Within r²SCAN, against HSE06's band edges, Na on Sr's site in Sr5Au2O8 (I4/mmm) is found to have a distance of the deepest charge transition level from the closer band edge of 0.53 eV and a dopant acceptor ionization energy E_A − E_V of 0.53 eV. Within r²SCAN+rVV10, the (112̄3) face of Rb₂Zn₃F₈ (R3̄m) is found to have a surface energy γ of 0.47 J/m². La12Bi3NbO28 (C2/m) was studied in r²SCANh, where its atomic volume equals 15.7 Å^3/atom. MgVO₃ (Cmcm) was studied in the spin-polarised Bethe-Salpeter equation (on G0W0's levels from HSE06), where its E_dd (lowest exciton, BSE) equals 1.33 eV.